crystal; method; remark; average BEC of B [e]; average BEC of N [e]; average BEC of O [e]; average BEC of Si [e]; average BEC of Zr [e]
amorphous Si56Zr23B21 oxynitride with 40% N; r²SCAN+rVV10; a learned potential made the glass; 2.11; -2.33; -1.99; 3.37; 4.56